Computed values

According to SevenNet-l3i5 (machine-learned potential), In2CO (space group R-3m) (-1.6% uniaxial strain along [0001]) has a volume of 13.9 Å³/atom.

According to rev-vdW-DF2, NbWS₄ (space group Cm, no. 8) (-1.5% uniaxial strain along [010]) has a volume of 18.2 Å³/atom.

At the DFT (PBEsol) level, Zr₂PbSiO₈ (space group I4̄m2, no. 119) shows a volume of 12.4 Å³/atom.

According to PET-MAD-S 1.6 (machine-learned potential), FeNiB₂ (space group Pmc2₁, no. 26) (+1.5% biaxial strain in the (001) plane) has a volume of 7.9 Å³/atom.